First-principles data

monoclinic Nb₂Mo₃ in C2/m; DFT (PBEsol); volume per atom: 16.1 A^3/atom